First-principles data

K2HgSnSe4 (space group I-42m, #121) by DFT-HSE06 -> formation energy -0.83 eV/atom
Mg3Al2O6 (space group C2/m, #12) by r2SCAN+U -> net magnetic moment 0.00 μB/atom